DFT results

Compound, Symmetry, System, Method, Mean density of states in a window of roughly ±0.4 eV centred on EF [states/eV per atom]
Mg14InBi, P4/mmm, "neutral Mg vacancy (site 5 of 5), 32-atom cell", MGGAC, 0.368